DFT results

* MoV₆, (100)-oriented film, slab thickness ca. 9 Å, Miller indices {332} in the underlying cubic lattice, Ta substitution at the outermost V positions: BEEF-vdW workfunction 3.9 eV
* 3C-CSi (space group F4̄3m, cubic), Cd substituting for Si, 1-in-27 replacement: PET-OMat-S (machine-learned potential) substitutional energy 5.7 eV
* Ag₄In₅ (space group C2/m, monoclinic), Zn substituting for In (10-fold site), 1-in-15 replacement: GGA-PBEsol a-axis lattice constant 10.60 angstrom, b lattice parameter 3.313 angstrom, lattice constant c 11.43 angstrom, average bond length at the dopant site (10 nearest neighbors) 2.919 angstrom, volume change per atom -2.165 %
* CoZnZr (space group P6̄2m, hexagonal): MACE-MPA-0 (machine-learned potential) c44 63.75 GPa, νH 0.349, longitudinal sound velocity vl (polycrystalline) 4.946 km/s, polycrystalline transverse sound velocity 2.381 km/s, elastic-constant Debye temperature TD 318.8 K
* ilmenite-type GeMgO₃, Ru substituting for Ge, 25% Ru doping: GGA-PBEsol total magnetization of the cell 1.999 μ_B, maximum site-projected spin moment 1.442 μ_B
* Ag₂Au₇In₂ (space group C2/m, monoclinic), neutral Ag on the Au site (10-fold site), 33 atoms per supercell: GGA-PBEsol density of states within about 0.4 eV of the Fermi energy 0.315 states/eV per atom
* Ir₂Ru₃ (space group P6̄m2, hexagonal), Au substituting for Ir (site 1 of 2), 25% Au doping: GGA-PBEsol density of states within about 0.4 eV of the Fermi energy 0.936 states/eV per atom
* Al₃CuY₂ (space group Cm, monoclinic), (010)-oriented surface, 6.6-Å-thick slab: r²SCAN mean nearest-neighbour (NN) spacing 2.700 angstrom, height difference between the highest and lowest nuclei in the film 4.731 angstrom, smallest interatomic separation 2.443 angstrom